Simulation summary

crystal; space group; case; theory; remark; total spin moment per cell [μB]; largest single-site spin moment (m_max) [μB]
SbBN2; P-3m1; point defect O_N (next to 3 Sb), substitution level 1/16; rev-vdW-DF2; doubtful; 0.396; 0.064
In3P2Sb; P3m1; Sn substituting for Sb, 1 in 4; DFT-PBEsol; doubtful: the moment doesn't fit the electron count, so bands are partly filled on this k-mesh; 0.664; 0.123